Simulation summary

According to r²SCAN+rVV10, AgS5Se [P-1] has an Ag 4d electron count per atom (filled states) of 9.7, an occupied Ag 4d band centre relative to the VBM of -3.78 eV, a Se 4p electron count per atom (filled states) of 4.3, an occupied Se 4p band centre relative to the VBM of -2.92 eV, a S 3p electron count per atom (filled states) of 4.1 and an occupied S 3p band centre relative to the VBM of -3.57 eV.

At the r2SCAN level, AsCuGa2Se2 [Cmc21] shows an occupied As 4s band centre relative to the VBM of -10.96 eV, an As 4p electron count per atom (filled states) of 3.9, an occupied As 4p band centre relative to the VBM of -2.97 eV, a Se 4p electron count per atom (filled states) of 4.5 and an occupied Se 4p band centre relative to the VBM of -4.32 eV.

According to r²SCAN+U+rVV10, Cl6Sr2V [P21/c] has a ΔE_hull of 0.0 meV atom⁻¹ and a mass density of 3.28 g cm⁻³.

At the r2SCAN level, Au6LaPd6 [Immm] shows an ε_1 at 633 nm of -4.3 and an Im(ε) at 633 nm of 17.

According to r2SCAN, B3LaMo [P21/m] (remark: metallic, and in good metals electrons carry most of the heat) has a Pugh's ratio B/G of 1.35, a P-wave velocity V_P of 6.91 km s⁻¹, a sound velocity v_T (shear mode) of 4.21 km s⁻¹, an average speed of sound of 4.65 km s⁻¹, a θ_D of 602 K and a glass limit of κ_lat of 1.6 W/(m·K).

At the r2SCAN level, Cu8Ga3La3 [C2/m] shows an E_f of -0.31 eV atom⁻¹.

At the r²SCAN+rVV10 level, Cs3KAu6S5 [P31m] shows a theoretical minimum direct band gap with spin-orbit coupling of 2.37 eV.

At the r2SCAN level, GaIr4Si3Zr2 [P-4m2] shows a first-neighbor distance r(Ir–Si) of 2.27 Å, a first-neighbor distance r(Ir–Ga) of 2.43 Å and a first-neighbor distance r(Zr–Ir) of 3.05 Å.

According to r²SCAN+rVV10, InSn2Te3 [Immm] has an In 5s electron count per atom (filled states) of 1.5, a barycentre of the filled part of the In 5s band referenced to the Fermi energy of -4.61 eV, an In 5p electron count per atom (filled states) of 1.6, a Sn 5s electron count per atom (filled states) of 1.9, a barycentre of the filled part of the Sn 5s band referenced to the Fermi energy of -6.39 eV and a Sn 5p electron count per atom (filled states) of 2.0.

At the r2SCAN level, BiO8Pt3 [P63mc] shows an interband contribution to ε_2 at 3 eV of 3.4 and an interband contribution to ε_2 at 5 eV of 8.7.

At the r²SCAN+rVV10 level, CaCl6HgK2 [R3] shows a first-neighbor distance r(Hg–Cl) of 2.64 Å, a first-neighbor distance r(Ca–Cl) of 2.69 Å and a first-neighbor distance r(K–Cl) of 3.08 Å.

At the r2SCAN level, In2RuY4 [C2/m] shows a partial DOS of Y 4d states at E_F per eV and Y atom of 0.89, a partial DOS of Ru 4d states at E_F per eV and Ru atom of 0.26, a partial DOS of In 5s states at E_F per eV and In atom of 0.037 and a partial DOS of In 5p states at E_F per eV and In atom of 0.45.

At the r2SCAN level, Pd3CuS [P21] shows a plasma frequency of 2.94 eV, a v_F,rms of 3.11 ×10⁵ m/s, a resistivity–mean free path product (ρλ) of 19.2 ×10⁻¹⁶ Ω m², a lowest free-carrier plasma energy of 2.69 eV, a maximum plasma frequency of 3.25 eV and a best-axis ρλ of 14.9 ×10⁻¹⁶ Ω m².

According to r2SCAN, AlPd15Sn4 [P4/mmm] has a plasma frequency of 2.79 eV, a v_F,rms of 2.91 ×10⁵ m/s, a resistivity–mean free path product (ρλ) of 22.5 ×10⁻¹⁶ Ω m², a lowest free-carrier plasma energy of 2.39 eV, a maximum plasma frequency of 2.96 eV and a best-axis ρλ of 20.2 ×10⁻¹⁶ Ω m².

According to r²SCAN+rVV10, Ba2InS5Y [Cmc21] has a hole mass along the b-axis of 0.67 mₑ, a hole eff. mass (c direction) of 3.0 mₑ and a hole eff. mass (a direction) of 3.3 mₑ.

According to r2SCAN, Mg3Rh2Y2 [C2/m] has a plasma frequency of 4.05 eV, a v_F,rms of 4.98 ×10⁵ m/s, a resistivity–mean free path product (ρλ) of 15.9 ×10⁻¹⁶ Ω m², a lowest free-carrier plasma energy of 3.09 eV, a maximum plasma frequency of 4.56 eV and a best-axis ρλ of 12.4 ×10⁻¹⁶ Ω m².

According to r2SCAN, CuHf4P2Pd [Pm] has an interband contribution to ε_2 at 3 eV of 13 and an interband contribution to ε_2 at 5 eV of 10.

At the r²SCAN+rVV10 level, BiSY [P4/nmm] (remark: elastically unstable) shows an elastic stiffness C11 of 73.5 GPa, an elastic stiffness C12 of 85.3 GPa, an elastic stiffness C13 of 28.4 GPa, an elastic stiffness C33 of 93.5 GPa, an elastic stiffness C44 of 6.2 GPa and an elastic stiffness C66 of 48.2 GPa.

At the r2SCAN level, AgRu3Y4 [P4/mmm] shows an electric field gradient V_zz at Ag of -4.98 ×10²¹ V/m² and an electric field gradient asymmetry η at the silver nucleus of 0.00.

At the r2SCAN level, HfMnV [Amm2] shows a partial DOS of Hf 5d states at E_F per eV and Hf atom of 0.78, a partial DOS of V 3d states at E_F per eV and V atom of 0.85 and a partial DOS of Mn 3d states at E_F per eV and Mn atom of 0.69.

According to r²SCAN+U+rVV10, Cl6FeNi [C2/m] has a first-neighbor distance r(Fe–Cl) of 2.34 Å and a first-neighbor distance r(Ni–Cl) of 2.35 Å.

At the r2SCAN level, K2LiMnP2 [Ibam] shows a first-neighbor distance r(Mn–P) of 2.42 Å, a first-neighbor distance r(Li–P) of 2.62 Å and a first-neighbor distance r(K–Li) of 3.27 Å.

At the r2SCAN level, LaAu2Ge2 [I4/mmm] shows a ρ × λ (worst axis) of 18.8 ×10⁻¹⁶ Ω m².

At the HSE06 level, Mg2Rb2S2Se [C2/m] shows a theoretical min. direct gap of 2.68 eV and a theoretical E_g (with SOC) of 2.62 eV.